Computed values

At the LC-ωPBE level, a C_3≡Si• defect near the interface of SiO$_{2}$ on the polar faces of 4H-SiC (0.8 Å into the 4H-SiC from interface 1, the Si face, (0001), of 4H-SiC against SiO2, total charge 0, reaction: Si• + NH3 → Si-NH2 + H) (remark: one path at one site in one model; an end point may not be fully relaxed; more than one step, with one saddle converged; the path dips below its start; not checked against measurements) shows an energy barrier from the initial state to the transition state of 2.27 eV.
According to RPBE, a near-interface dangling-bond defect on a Si atom bonded to three O atoms, in SiO$_{2}$ on (001) silicon (model 3) (3.6 Å into the amorphous SiO2 from interface 2, total charge 0, reaction: Si• + HCl → Si-Cl + H) (remark: one path at one site in one model; the released atom ends up bonded, not free; not checked against measurements) has an energy barrier from the initial state to the transition state of 0.44 eV.
At the HSE level, regular homopolar Ge-Ge bond near the GeO$_{2}$/Ge(001) interface (1.1 Å into the Ge from interface 1, total charge +1, reaction: Ge-H-Ge → Ge-Ge + H on a nearby anion) (remark: one path at one site in one model; more than one step, with one saddle converged; not checked against measurements) shows an energy barrier from the initial state to the transition state of 1.07 eV.
At the HISS level, V_O near the a-SiO$_{2}$/a-InGaZnO$_{4}$ interface (0.7 Å into the amorphous InGaZnO4 from interface 2, total charge +1, reaction: H in the O vacancy → the vacancy + H on a nearby anion) (remark: one path at one site in one model; the reactants have a lower arrangement; not checked against measurements) shows an energy barrier from the initial state to the transition state of 1.57 eV.